DFT results

a-InGaZnO4, O atom (bonded to 3 In; to 2 In and 1 Zn without the defect; 2.19 Å from the defect) at an O vacancy holding two H (charge +2; as one H on metal and a hydroxyl; the missing O was bonded to 3 In; nearest metals In at 2.0 Å, In at 2.1 Å, In at 2.3 Å, Zn at 3.1 Å and In at 3.2 Å) by DFT-r2SCAN (remark: such values missed their lab check; a learned potential made the glass) → ¹⁷O NMR quadrupolar coupling parameter C_Q 5.50 MHz, asymmetry parameter of the nuclear quadrupole interaction 0.41